Calculated properties

Calculations on a (0001) slab of Bi₂O₃ [R3̄c, no. 167] (9.2 Å slab) with HSE06@PBE yield an ionization energy of 4.91 eV.
With PBE+D3(BJ), we obtain for a free-standing 2D crystal of tolbachite (Cl₂Cu) (number of layers: 2) a largest spin moment on one atom of 0.510 μB.
Calculations on AlGaS₃ [R3c, no. 161] with PET-OMat-S (machine-learned potential) yield a volume of 18.1 Å³/atom.
With PBEsol, we obtain for a free-standing 2D crystal of HfTe₂ [P3̄m1, no. 164] (1 monolayer) a density of states within about 0.2 eV of the Fermi level of 0.289 states/eV per atom.
Calculations on a free-standing 2D crystal of Bi₄S₂Sb₂Te₇ with PBEsol yield a mean electron mass of 0.11 m_e.
Calculations on CoMnTi₂ [P4/mmm, no. 123] with SevenNet-l3i5 (machine-learned potential) yield a bulk modulus of 207 GPa.
With PBEsol, we obtain for a neutral Ga-site vacancy (site 4 of 4) in Ga₄InSb₅ [Cm, no. 8] (30-atom supercell, referenced to the pure elements) (remark: doubtful) a defect formation energy of 1.36 eV.
With LDA, we obtain for As at the Sb position (next to 3 Ga and 1 In) in CuPt-ordered GaInSb₂ (site fraction 1/14) a density of states within about 0.4 eV of the Fermi level of 0.061 states/eV per atom.
With SevenNet-0 (machine-learned potential), we obtain for LaYSc2O6 [R3] a volume of 14.9 Å³/atom.
With PBE+D3(BJ), we obtain for Si at the Ga position in AlGaIn₂N₄ [Cm, no. 8] (x_Si = 25%) a calculated widest gap near the Fermi level of 0.799 eV and a calculated gap between filled and empty levels of 0.000 eV.
Calculations on a (112̄0) slab of wurtzite GeSi (5.9 Å thick hydrogen-passivated film) with HSE06@PBE yield a calculated band gap of 2.84 eV. Experiment gives Si0.5Ge0.5 (alloy, amorphous) an optical gap of 1.45 eV (film, hydrogenated a-Si,Ge:H, about 50 at.% Ge, glow discharge, Tauc plot).
With PBEsol, we obtain for a (001) slab of Cs₃F₂H [Immm, no. 71] (12.8 Å slab) an electron affinity of 0.65 eV.
With PBE+D3(BJ), we obtain for a free-standing 2D crystal of Mo₂SeTe₃ [Pm, no. 6] (1 monolayer) (remark: doubtful) a work function of 4.77 eV.
With rigid-ion Morse (force field), we obtain for a (100) slab of rutile GeO₂ [P4₂/mnm, no. 136] (4.4 Å slab) a surface energy of 2.05 J/m2.
Calculations on a free-standing 2D crystal of GeS with LDA yield an ionization energy of 4.67 eV.
With RPBE, we obtain for a (0001) slab of ReRu₃ [P6₃/mmc, no. 194] (6.5 Å slab) a work function of 4.50 eV.
With PBEsol, we obtain for L11 CoPt a lattice constant a of 2.664 Å, a lattice constant c of 12.74 Å, a density of 16.16 g/cm³, a mean distance to the nearest neighbour of 2.622 Å and a shortest distance between two atoms of 2.622 Å. As measured, CoPt (P4/mmm) has a density of 15.7 g/cm³ (permanent-magnet alloy, 76.7 wt% Pt).
Calculations on the (001) surface of rock-salt TiN [Fm-3m] (17.0 Å film) with PBE+rVV10L yield a density of states within about 0.2 eV of the Fermi level of 0.433 states/eV per atom.
Calculations on the (001) surface of Y5Ru2 [C2/c] (7.1 Å film) with PBE yield a density of states within about 0.2 eV of the Fermi level of 0.827 states/eV per atom.
Calculations on PtSSe₃Sn [Pm, no. 6] with PBE+D3(BJ) yield an energy of formation of -0.41 eV/atom.
Calculations on BiCuOSe [P4/nmm, no. 129] with PBEsol yield a calculated band gap of 0.29 eV. In experiments on BiCuOSe (P4/nmm), the band gap is 0.82 eV (ZrSiCuAs type).
With optB86b-vdW+U, we obtain for O₃Sn₂Zn [P2₁/m, no. 11] (remark: doubtful) a hole mass (harmonic mean over directions) of 1.615 m_e.
Calculations on a neutral O vacancy in Tl2O3 [R-3c] (30-atom cell) with revPBE yield a calculated gap between filled and empty levels of 0.000 eV.
With PET-MAD-S 1.6 (machine-learned potential), we obtain for Sn substituting for Nb in TaNbC2 [Pmma] (1 in 8) a substitution energy of 4.87 eV.